First-principles data

formula & space group & functional & remark & result \\
\hline
Ge3 La4 & I-43d & r2SCAN with spin–orbit coupling & The undoped crystal's own electrons and holes change the coefficient by 10 μV/K or more up to 10¹⁹ per cm³ at 300 K, up to 10²⁰ at 600 K and up to 10²⁰ at 900 K, and the second set's often at heavier doping and lower temperature too. Those values, of which some even have their sign reversed, hang on the overlap, and on giving electrons and holes the same relaxation time. r2SCAN can close a real gap. HSE06 gives these bands no gap & 300 K conductivity-to-relaxation-time ratio (undoped) 3.0 ×10¹⁸ per Ω m s; 600 K conductivity-to-relaxation-time ratio (undoped) 6.2 ×10¹⁸ per Ω m s; 900 K conductivity-to-relaxation-time ratio (undoped) 10 ×10¹⁸ per Ω m s \\
CuZn2AlSe4 & I-42m & r2SCAN with spin–orbit coupling & - & undoped conductivity σ along lattice vector a divided by scattering time τ at 900 K 0.00092 ×10¹⁸ per Ω m s; σcc/τ at zero doping and T = 900 K 0.00095 ×10¹⁸ per Ω m s \\